DFT results

Formula & Space group & Theory & Result \\
\hline
copper aluminum fluoride (CuAlF$_4$) & P2$_1$/c & r2SCAN meta-GGA & K$_0$ 31 GPa \\
Ta$_4$CN$_3$ & P6$_3$/mmc & r2SCAN meta-GGA & formation energy from the elements -1.07 eV/atom \\
Ca3TeO6 & R3 & r2SCAN meta-GGA & computed E$_{gap}$ 4.17 eV \\
La-Pt-In compound La$_2$Pt$_4$In$_3$ & Cmce & r2SCAN meta-GGA & net spin moment 0.00 μB per atom \\